First-principles data

* gallium(III) nitride, cadmium–manganese defect pair (CdGa–MnGa), charge -1, spin 2, about Cs symmetry, nucleus: Ga with 4 N at 1.92 to 1.96 Å, 3.2 Å from the atom with the most spin, mean of 2 alike: DD-PBE0 on HSE06 geometries (remark: the isotropic part lacks core polarization) isotropic ⁶⁹Ga hyperfine coupling a 13.7 MHz, axial ⁶⁹Ga hyperfine coupling b (A∥ = a + 2b) 0.93 MHz
* β-gallium(III) oxide, tungsten atom occupying a gallium lattice site (WGa), charge 0, spin 3/2, on the Ga site with 6 O at a mean 2.00 Å, about Cs symmetry, nucleus: Ga with 4 O at 1.83 to 1.87 Å, 3.43 Å from the atom with the most spin, mean of 2 alike: DD-PBE0 on HSE06 geometries (remark: the isotropic part lacks core polarization) isotropic ⁶⁹Ga hyperfine coupling a 14.8 MHz, axial ⁶⁹Ga hyperfine coupling b (A∥ = a + 2b) 0.66 MHz